Simulation summary

crystal, space group, system, functional, remark, result
TaVO5, P2/m, -, MS2, doubtful, mh* (harmonic average over directions) 1.772 m_0
ordered Ge0.5Si0.5O2, "Cmmm, no. 65", at 8 GPa, GLLB-SC, -, mh* (harmonic average over directions) 1.361 m_0
SnSi2O6, "C222, no. 21", -, GGA-PBEsol, doubtful, mh* (harmonic average over directions) 1.935 m_0
beta-MgCl2, P-3m1, +0.5% biaxial strain in the (0001) plane, PBEsol+D3(BJ), -, mh* (harmonic average over directions) 0.945 m_0; energy relative to the unstrained structure 0.282 meV per atom; average in-plane stress (tensile positive) 0.426 GPa
KNaH2S2, "Pm, no. 6", -, LDA, -, mh* (harmonic average over directions) 0.935 m_0
hexagonal InGaO3, -, "-4.5% biaxial strain in the (11-20) plane, other dimensions held", GLLB-SC, doubtful, mh* (harmonic average over directions) 1.682 m_0
LaHfNO2, "Pmma, no. 51", -, MS2, -, mh* (harmonic average over directions) 0.610 m_0
ordered W0.75Mo0.25S2, "P-6m2, no. 187", -1.2% biaxial strain in the (0001) plane, PBE+D3(BJ), -, mh* (harmonic average over directions) 0.724 m_0; energy relative to the unstrained structure 4.993 meV per atom; average in-plane stress (tensile positive) -3.748 GPa
monoclinic hafnium(IV) oxide, -, +0.5% biaxial strain in the (010) plane, GGA-PBEsol, doubtful, mh* (harmonic average over directions) 2.432 m_0
SrCa3Zn2N4, "Amm2, no. 38", -0.75% biaxial strain in the (001) plane, GGA-PBEsol, doubtful, mh* (harmonic average over directions) 0.771 m_0
alpha-hexaboron monoxide, -, -1.6% uniaxial strain along [1-100], GGA-PBEsol, doubtful, mh* (harmonic average over directions) 0.552 m_0
LiCa2LaTi4O12, "I4/mmm, no. 139", at 8 GPa, LDA, doubtful, mh* (harmonic average over directions) 1.962 m_0
paraelectric lithium metaniobate, "R-3c, no. 167", -, optB88-vdW, -, mh* (harmonic average over directions) 1.808 m_0
AlVS4, "I-4, no. 82", on the lattice of AlVSe4, GGA-PBEsol, -, mh* (harmonic average over directions) 1.131 m_0
Pb2SnTiO6, "P4mm, no. 99", -, GGA-PBE, -, mh* (harmonic average over directions) 0.639 m_0
trimagnesium diphosphide (Mg3P2), "P-3m1, no. 164", -, GGA-PBEsol, -, mh* (harmonic average over directions) 0.296 m_0; Hill shear modulus 30.17 GPa; aggregate Young's modulus Y (VRH) 78.27 GPa; elastic stiffness c11 118.3 GPa; elastic stiffness c12 55.66 GPa